crystal	space group	functional	shear modulus G [GPa]	Young's modulus [GPa]
HfTi2N3	P-3m1, #164	r²SCAN	186	456
ScZr4S8	R-3m, #166	r²SCAN	45	110